First-principles data

crystal, symmetry, theory, remark, surface energy γ [J m⁻²]
Ir3Si(1 0 3) surface, I4/mcm, r2SCAN, -, 2.75
TlIn5S6(0 0 1) surface, P2_1/m, r2SCAN, perhaps lowered by a distortion, 0.27